Computed values

Formula	Space group	System	Theory	Remark	Result
NbW4Mo5	P4/mmm	(101) surface, 9.3 Å film	DFT (PBEsol)	-	density of states within about 0.2 eV of the Fermi energy 0.837 states/eV per atom
tetragonal ZnZr2Y	P4mm, #99	(110) surface, thickness t = 9.3 Å	hybrid DFT (HSE06)	-	density of states within about 0.2 eV of the Fermi energy 0.879 states/eV per atom
hexagonal Sn5NiY3	P-62m, #189	(10-10) surface, thickness t = 13.3 Å	SG4	-	density of states within about 0.2 eV of the Fermi energy 0.535 states/eV per atom
tetragonal V2La3N6	I4/mmm, #139	(101) surface, thickness t = 3.8 Å	DFT (r2SCAN)	-	density of states within about 0.2 eV of the Fermi energy 0.537 states/eV per atom
monoclinic Mo2W4C3	Cm, #8	(010) surface, thickness t = 18.0 Å	hybrid DFT (HSE06)	-	density of states within about 0.2 eV of the Fermi energy 0.469 states/eV per atom
tetragonal Cu4Ni4Rh	I4/mmm, #139	(001) surface, thickness t = 3.5 Å	WC	-	density of states within about 0.2 eV of the Fermi energy 1.390 states/eV per atom; spin polarisation near the Fermi level -70.05 %; largest local magnetic moment (spin contribution) 0.827 μ_B
tetragonal RhTa	P4/nmm, #129	(001) surface, thickness t = 6.0 Å	PBEsol+SOC	doubtful	density of states within about 0.2 eV of the Fermi energy 1.392 states/eV per atom
cubic AlAu2	Fm-3m, #225	(110) surface, thickness t = 12.7 Å	DFT (PBEsol)	doubtful	density of states within about 0.2 eV of the Fermi energy 0.434 states/eV per atom
monoclinic Al3Cu8	C2/m, #12	(100) surface, thickness t = 4.0 Å	DFT (LDA)	doubtful	density of states within about 0.2 eV of the Fermi energy 0.419 states/eV per atom
Ba2As	Fm-3m	-	hybrid DFT (HSE06)	-	density of states within about 0.2 eV of the Fermi energy 0.490 states/eV per atom; average Fermi velocity 4.976 10⁵ m/s
hexagonal Al3PtMg3Ge2	P-62m, #189	(10-10) surface, thickness t = 5.8 Å	DFT (PBEsol)	-	density of states within about 0.2 eV of the Fermi energy 0.428 states/eV per atom
monoclinic Nb2FeS6	C2/m, #12	nanosheet, number of layers: 1	hybrid DFT (HSE06)	doubtful: the cells may be in different spin or electronic states, so their differences needn't come from the stated change	density of states within about 0.2 eV of the Fermi energy 0.088 states/eV per atom; spin polarisation near the Fermi level 8.68 %